Calculated properties

Q: What does PET-MAD-S 1.6 (machine-learned potential) give for the (11-20) surface of ScInN2 (P3m1) (5.3 Å film)?
A: The surface energy is 1.66 J/m2.

Task: estimate the AM05 result for Ni1 Si1 V1 (110) (F4̄3m, No. 216) (3.8 Å thick film) (remark: doubtful: it includes the strain energy of another functional's geometry).
Answer: surface energy 2.37 J/m2

Task: estimate the LAK result for K1 S2 Sb1 (001) (C2/c, No. 15) (8.8 Å thick film) (remark: doubtful: it includes the strain energy of another functional's geometry).
Answer: surface energy 0.18 J/m2

Task: estimate the PET-OMAD-S (machine-learned potential) result for MoAlB MAB phase (001) (4.6 Å thick film).
Answer: surface energy 2.83 J/m2

Q: What does r2SCAN+D3(BJ) give for Cl2 Li5 N1 (112̄0) (R3̄m, No. 166) (5.4 Å thick film)?
A: The surface energy is 0.67 J/m2.

Q: What does PBE give for Cu1 Pd1 Sn2 (010) (Pnnm, No. 58) (7.0 Å thick film)?
A: The surface energy is 0.81 J/m2.

Task: estimate the PBEsol result for Nb1 O5 Ta1 (100) (Pmn2₁, No. 31) (9.5 Å thick film) (remark: doubtful: it includes the strain energy of another functional's geometry).
Answer: surface energy 0.83 J/m2

Task: estimate the r²SCAN result for As3 Nb4 P1 (010) (Cm, No. 8) (3.4 Å thick film).
Answer: surface energy 1.85 J/m2

Task: estimate the CHGNet 0.3.0 (machine-learned potential) result for the (110) surface of Mo (Im-3m) (8.9 Å film).
Answer: surface energy 1.93 J/m2
Measurements on Mo (Im-3m) find a mean surface energy of 1.96 J/m² (at melting point).

Task: estimate the PBE+D3 result for Hg1 Mg1 S5 Zn3 (112̄0) (R3m, No. 160) (3.9 Å thick film) (remark: doubtful: it includes the strain energy of another functional's geometry).
Answer: surface energy 0.57 J/m2

Q: What does SevenNet-l3i5 (machine-learned potential) give for C2 Si1 Ta1 (112̄0) (P3m1, No. 156) (8.0 Å thick film)?
A: The surface energy is 1.66 J/m2.

Q: What does PBEsol give for C2 Nb1 Si1 (112̄0) (P3m1, No. 156) (8.0 Å thick film) (remark: doubtful: it includes the strain energy of another functional's geometry)?
A: The surface energy is 2.05 J/m2.